Calculated properties

Formula	System	Functional	Remark	Enthalpy change from the free reactants at 298 K [kJ/mol]
intermediate of the gas-phase oxidative addition Cu(hfac) + Si2H6 → Cu(SiH3)2(hfac)	singlet, with both the old and the new bonds; hfac: hexafluoroacetylacetonate	ωB97M-V//ωB97X-D3(BJ)	not checked against measurements	-89.6
reactant-complex minimum on the gas-phase potential energy surface for the oxidative addition MoBr₄ + Si₂H₆ → Mo(SiH₃)₂Br₄	triplet electronic state	r2SCAN-D4//ωB97X-D3(BJ)	not checked against measurements	-3.1
complex between the products MoOCl₂ and HCl of the gas-phase MoOCl₃ + H abstraction reaction	triplet electronic state	PW6B95-D3(BJ)//ωB97X-D3(BJ)	not checked against measurements	-121.2
pre-reaction adduct for gas-phase formation of CH₂C(O)OH and Si(OH)(OSiH₃)₃ from CH₃C(O)OH and Si(O)(OSiH₃)₃	doublet; second reactant: a molecular model of a non-bridging oxygen, which is an Si-O radical; surface modeled: silica	r2SCAN-D4//ωB97X-D3(BJ)	not checked against measurements	-69.3
pre-reactive complex for the protonolysis reaction SiHCl₃ + HN(CH₃)₂ → SiHCl₂N(CH₃)₂ + HCl in the gas phase	spin singlet	PBE0-D3(BJ)//ωB97X-D3(BJ)	not checked against measurements	-31.4
reactant complex for gas-phase abstraction from WOCl₄ by SiH₃ to give WOCl₃ and SiH₃Cl	spin multiplicity 2	r2SCAN-D4//ωB97X-D3(BJ)	not checked against measurements; strong spin-orbit coupling is left out	-9.7
pre-reaction complex for the gas-phase abstraction reaction SiH₂Cl₂ + O → SiHCl₂ + OH	triplet electronic state	ωB97M-V//ωB97X-D3(BJ)	not checked against measurements	-6.3
the reactant complex of the gas-phase ligand exchange Rh(C2H4)2Cp + Al(CH3)3 → Rh(C2H4)2(CH3) + Al(CH3)2Cp	singlet	PBE0-D3(BJ)//ωB97X-D3(BJ)	not checked against measurements	-40.5
pre-reaction complex for the gas-phase abstraction reaction AlH(CH₃)₂ + O → Al(CH₃)₂ + OH	triplet electronic state	PBE0-D3(BJ)//ωB97X-D3(BJ)	not checked against measurements	-163.2
the reactant complex of the gas-phase ligand exchange SiH(CH3)3 + AlH3 → SiH2(CH3)2 + AlH2(CH3)	singlet	PBE0-D3(BJ)//ωB97X-D3(BJ)	not checked against measurements	-46.5
intermediate in the gas-phase ligand metathesis TaBr₅ + Al(CH₃)₃ → Ta(CH₃)Br₄ + Al(CH₃)₂Br	singlet, both breaking and forming bonds present	PBE0-D3(BJ)//ωB97X-D3(BJ)	not checked against measurements	-77.7
reactant complex of the gas-phase abstraction Ir(acac)(cod) + H → Ir(CH3C(O)CHC(CH2)O)(cod) + H2	doublet; acac: acetylacetonate, cod: 1,5-cyclooctadiene	PW6B95-D3(BJ)//ωB97X-D3(BJ)	not checked against measurements	-121.3